Pt(100)|NiO|NiO|MgO at +2% strain; PBE+U; work function 3.51 eV; ordering energy 72.8 meV; film's stress -11.0 N/m; work of separation 0.738 J/m²
Ag(100)|NiO|NiO|NiO at +0.7% strain; VASP (PBE+U); work function 3.55 eV; ordering energy 58.8 meV; work of separation 0.469 J/m²
+1.1%-strained Ru/Co₃/Cu₂ heterostructure; Quantum ESPRESSO (ultrasoft); work function 4.60 eV; cap's work of separation 3.74 J/m²
MnO/MgO/Mo(100) under 1.2% compressive strain; our DFT code (PBE); work function 2.62 eV; ordering energy 65.6 meV; film's stress 2.26 N/m; work of separation 2.12 J/m²
Pt/Co₂/Cu₂ stack; Quantum ESPRESSO (ultrasoft); work function 4.59 eV; cap's work of separation 3.71 J/m²
Ag(100)|MgO|MnO|MnO at −0.5% strain; VASP (PBE+U); work function 2.90 eV; ordering energy 78.2 meV; work of separation 0.410 J/m²
NiO/MgO/MgO/Pd(100) under 2% compressive strain; VASP (PBE+U); work function 4.03 eV; ordering energy 545 meV; film's stress -29.6 N/m; work of separation 0.703 J/m²
Cu(substrate)/Ni₃/Co₁/Rh₁/Zn₁ strained by +2%; Quantum ESPRESSO (ultrasoft); work function 4.56 eV